First-principles data

Q: What does r2SCAN+rVV10 give for the reaction [C3H8N]* + HfCp(NMe2)3 → NMe2* + [C3H8N]Hf(C5H5)(NMe2)2* (HfCp(NMe2)3 = (cyclopentadienyl)tris(dimethylamido)hafnium) at a full inhibitor layer of trimethylamine (bound by NMe3 → C3H8N* + ½ H2; 3.2 per nm²) on bare Ru(0001) surface (1.57 nm² cell) (remark: an unconfirmed saddle)?
A: The Bader charge of the reacting Ru atom at the transition state is 0.08 e and the Bader charge of the reacting Hf atom at the transition state is 2.38 e.